optB88-vdW//rev-vdW-DF2 gives the elementary step acac* + HCOOH* -> Hacac* + HCOO* on the Mo(110) surface (Hacac: acetylacetone (enol), acac: acetylacetonate) (remark: the same calculation in rev-vdW-DF2 missed its lab check) an activation barrier from the separately adsorbed reactants of 0.51 eV.
RPBE//rev-vdW-DF2 predicts that cyclo[C(CHCH)CHCHCHCH]* + O* → cyclo[C(CHC)CHCHCHCH]* + OH* on Ru(0001) has an activation barrier from the separately adsorbed reactants of 1.47 eV.